Calculated properties

* Cd6Te3S2Se [Cm]: MS2 (remark: doubtful: it includes the strain energy of another functional's geometry) excess enthalpy over a mechanical mixture of P31m Cd6S5Se and P31m Cd6Te5Se 15.65 meV per atom